DFT results

| compound | case | method | remark | result |
|---|---|---|---|---|
| bare ruthenium(0001) | tetrakis(dimethylamido)hafnium adsorbed on a full inhibitor layer of 1-hexyne (bound by BuCCH → C6H9* + ½ H2; 6.3 per nm²), less one molecule per cell,, 1.57 nm² supercell | transition-state theory on optB88-vdW//r2SCAN+rVV10 | not checked against measurements; with estimated vibrations | log10 of the molecular desorption rate constant in s⁻¹ at 150 °C 11.0; log10 of the molecular desorption rate constant in s⁻¹ at 250 °C 12.5 |
| a-Si3N4 with an areal density of 4.3 per nm² for NH2 and 4.3 per nm² for NH | RuO4 adsorbed on a full inhibitor layer of pivalic acid (bound by tBuCOOH + NH2* → C5H9O2* + NH3; 3.4 per nm²), 1.16 nm² supercell | transition-state theory on optB88-vdW//r2SCAN+rVV10 | not checked against measurements; its electronic state is in doubt; one patch of a glass that a learned potential made; the slab has a lower form; with estimated vibrations | log10 of the molecular desorption rate constant in s⁻¹ at 150 °C 11.6; log10 of the molecular desorption rate constant in s⁻¹ at 250 °C 12.4; log10 of the molecular desorption rate constant in s⁻¹ at 350 °C 12.9 |
| SiOCH, modeled as methylated amorphous SiO2 with 2.8 Si-CH3 and 1.4 OH per nm² | dicarbonyl(cyclopentadienyl)(ethyl)ruthenium adsorbed on a full inhibitor layer of acetic acid (bound by AcOH + OH* → C2H3O2* + H2O; 0.7 per nm²), 1.45 nm² supercell | transition-state theory on HSE06-D3(BJ)//r2SCAN+rVV10 | not checked against measurements; one patch of a glass that a learned potential made; the slab may have a lower form; with estimated vibrations | log10 of the molecular desorption rate constant in s⁻¹ at 150 °C 11.3; log10 of the molecular desorption rate constant in s⁻¹ at 250 °C 12.6 |
| bare Cu(111) | HfCl4 adsorbed on a full inhibitor layer of ethanol (bound by EtOH → C2H5O* + ½ H2; 4.7 per nm²), 1.48 nm² cell | transition-state theory on optB88-vdW//r2SCAN+rVV10 | not checked against measurements; with estimated vibrations | log10 of the molecular desorption rate constant in s⁻¹ at 150 °C 12.1; log10 of the molecular desorption rate constant in s⁻¹ at 250 °C 12.9 |
| clean TiN(100) | bis(tert-butylimido)bis(dimethylamido)molybdenum adsorbed on a full inhibitor layer of pyridine (bound by pyridine → C5H4N* + ½ H2; 4.5 per nm²), 1.78 nm² supercell | transition-state theory on optB88-vdW//r2SCAN+rVV10 | not checked against measurements; with estimated vibrations | log10 of the molecular desorption rate constant in s⁻¹ at 150 °C 9.6; log10 of the molecular desorption rate constant in s⁻¹ at 250 °C 11.5; log10 of the molecular desorption rate constant in s⁻¹ at 350 °C 12.8 |
| bare tungsten(110) | tetrakis(dimethylamido)hafnium adsorbed on a full inhibitor layer of butanal (bound by butanal → C4H7O* + ½ H2; 4.0 per nm²), 1.48 nm² supercell | transition-state theory on optB88-vdW//r2SCAN+rVV10 | not checked against measurements; with estimated vibrations | log10 of the molecular desorption rate constant in s⁻¹ at 150 °C 9.6; log10 of the molecular desorption rate constant in s⁻¹ at 250 °C 11.4; log10 of the molecular desorption rate constant in s⁻¹ at 350 °C 12.7 |
| amorphous Al2O3 with 7.2 OH/nm² | tetrakis(dimethylamido)hafnium adsorbed on a full inhibitor layer of aniline (bound by aniline + OH* → C6H6N* + H2O; 4.5 per nm²), 1.11 nm² supercell | transition-state theory on optB88-vdW//r2SCAN+rVV10 | not checked against measurements; one patch of a glass that a learned potential made; the slab has a lower form; with estimated vibrations | log10 of the molecular desorption rate constant in s⁻¹ at 150 °C 9.2; log10 of the molecular desorption rate constant in s⁻¹ at 250 °C 11.1; log10 of the molecular desorption rate constant in s⁻¹ at 350 °C 12.4 |
| Si(100)-2×1:H, with a single H on every dimer atom | SiH4 adsorbed, 1.18 nm² supercell | transition-state theory on ωB97M-V//r2SCAN+rVV10 | not checked against measurements | log10 of the molecular desorption rate constant in s⁻¹ at 150 °C 12.0; log10 of the molecular desorption rate constant in s⁻¹ at 250 °C 12.4; log10 of the molecular desorption rate constant in s⁻¹ at 350 °C 12.6; log10 of the molecular desorption rate constant in s⁻¹ at 450 °C 12.7 |